First-principles data

compound & system & functional & remark & sum of the lowest formation energy and the long-range migration barrier, charge +1 [eV] \\
\hline
interstitial H in amorphous InGaZnO4 of low density (5.53 g/cm³) & 168-atom sample no. 1, Fermi level at the conduction band minimum, against ½H2 & hybrid DFT (HSE06) & a learned potential made the glass; the activation energy is too high, to judge by measurements & 0.39 \\